Computed values

| compound | symmetry | method | remark | result |
|---|---|---|---|---|
| cubic HfNi4Li | F-43m, no. 216 | r2SCAN+rVV10 | - | cell volume per atom 12 Å³/atom |
| orthorhombic Hf3NiP | Cmcm, no. 63 | PET-OMAD-S (machine-learned potential) | without LO-TO splitting | maximum zone-center phonon frequency (no LO-TO splitting) 422 cm⁻¹ |
| monoclinic ZrVPt2Se8 | P2/m, no. 10 | r2SCAN+rVV10 | - | magnetic moment per atom 0.1 μB/atom |
| rhombohedral Ca2CoRh3 | R-3m, no. 166 | PET-OMat-S (machine-learned potential) | - | cell volume per atom 17 Å³/atom |